First-principles data

Q: What does r2SCAN+rVV10 give for Fm-3m Co(111) on P-6m2 GaSe(0001) (remark: this method failed a lab check: work of separation)?
A: The work of separation W_sep is 0.758 J m⁻².

Task: estimate the r2SCAN+rVV10 result for the FeAl₆(001)/ZrRu(110) interface.
Answer: work of separation W_sep 3.40 J m⁻², shortest interatomic distance across the interface 2.42 angstrom and contact potential across the interface 0.343 eV

Task: estimate the r2SCAN+rVV10 result for the Sb(01-12)–1L-BiOBr interface.
Answer: unrelaxed work of separation W_sep 0.268 J m⁻², sheet-to-surface distance 3.59 angstrom, contact work function 4.30 eV and E_vac(with sheet) − E_vac(without sheet) 0.221 eV

Task: estimate the r2SCAN+rVV10 result for Immm RbO(011) on P3121 BaZnO2(0001), fit 3.
Answer: work of separation W_sep 0.694 J m⁻², shortest interatomic distance across the interface 1.89 angstrom and potential step due to the interface dipole -1.92 eV

Q: What does r2SCAN+rVV10 with HSE06 band edges give for the KLaO₂(0001)/SnO₂(100) interface?
A: The hole barrier from KLaO₂ into SnO₂ is 2.85 eV and the electron barrier from SnO₂ into KLaO₂ is 5.12 eV.

Task: estimate the r2SCAN+rVV10 result for the NbTe₂(20-1)/Cu(111) interface.
Answer: work of separation W_sep 1.29 J m⁻², shortest interatomic distance across the interface 2.55 angstrom and contact potential across the interface 0.166 eV

Task: estimate the r2SCAN+rVV10 result for R-3m YOF(01-12) on Fm-3m LiI(111), fit 2.
Answer: work of separation W_sep 0.447 J m⁻², shortest interatomic distance across the interface 1.86 angstrom and potential step due to the interface dipole -0.419 eV

Q: What does r2SCAN+rVV10 with HSE06 band edges give for the GaSb(110)/cubic SrZrO₃(110) interface?
A: The hole barrier from GaSb into SrZrO₃ is 3.91 eV and the electron barrier from SrZrO₃ into GaSb is -0.329 eV.

Task: estimate the r2SCAN+rVV10 result for the MgSiAs₂(110)/Si₃Ge(210) [diamond structure (310)] interface.
Answer: work of separation W_sep 1.78 J m⁻², shortest interatomic distance across the interface 2.38 angstrom and potential step due to the interface dipole -0.314 eV

Task: estimate the r2SCAN+rVV10 result for the ScAl₃(110)/CaTi₂O₄(001) interface.
Answer: work of separation W_sep 1.84 J m⁻², shortest interatomic distance across the interface 1.80 angstrom and contact potential across the interface 0.751 eV

Q: What does an estimate of the branch point (r2SCAN+rVV10) give for Ga₃AlN₄ (space group Pm)?
A: The charge neutrality level above the VBM is 2.10 eV.

Task: estimate the r2SCAN+rVV10 result for F-43m NiMnSb(111) on P63/mmc Sc2O2S(0001).
Answer: shortest interatomic distance across the interface 2.07 angstrom and potential step due to the interface dipole 0.246 eV